Crystal & System & Functional & Remark & Share of the conduction band edge on Ce [%] & Spin splitting of the conduction band edge (minority minus majority) [eV] \\
\hline
Pmc21 MgZnO2 doped with 1.3×10^21 cm^-3 Ce on Mg sites (6.25% substitution) & ordered alloy, neutral dopants in a periodic supercell, undoped r2SCAN lattice parameters, without SOC & LAK on r²SCAN geometries & not checked against measurements & 3.6 & 0.019 \\